bare monoclinic-phase HfO2 (001) substrate, surface O atom (bonded to 2 Hf, and to Si of the adsorbate; 0.1 Å below the adsorbate-free surface's top heavy atom) beside intact adsorbed trisilylamine, surface coverage 0.95 nm⁻² | r2SCAN+rVV10 (remark: the surface is metastable, as it has a lower form; at best metastable, as a reacted form is lower; a bond of the surface opens) | min. O-Hf bond distance: 2.12 Å | d_max(O–Hf): 2.22 Å | length of the O-Si bond to the adsorbed species: 1.66 Å